Compound & System & Functional & Remark & Transition level above valence band of monoclinic HfO2 (+2/+1) [eV] & Transition level above valence band of monoclinic HfO2 (+1/0) [eV] \\
\hline
oxygen vacancy with 2 incorporated hydrogen atoms near the interface of monoclinic HfO$_2$(001) on amorphous SiO$_2$ & z = 0.7 Å into m-HfO$_2$, with z = 0 at interface 1 & TASK & one site in one model; a metastable level in HSE06; the same calculation in HSE06 missed its lab check & 4.55 & 1.72 \\